amorphous-phase InGaZnO4, O atom (bonded to 2 In and 1 Ga; 3.02 Å from the defect) at an O vacancy holding one H (charge -1; as H on metal; the missing O was bonded to 2 Ga and 1 Zn; nearest metals Ga at 1.6 Å, Zn at 1.6 Å, Ga at 1.9 Å, Zn at 3.6 Å and Ga at 3.8 Å) / LAK on r²SCAN geometries (remark: such values missed their lab check; a learned potential made the glass; metals trap two of the electrons, and in HSE06 such forms are almost never as stable as charge +1; includes a lasting rearrangement of the glass) / ¹⁷O quadrupolar coupling constant C_Q 3.92 MHz